First-principles data

According to LDA, V2Te (P4/nmm) has a volume per atom of 17.5 Å³/atom.